Calculated properties

Mg, (10-11) film, about 11 Å thick, with Zn for the outermost Mg by PBE → WF 3.8 eV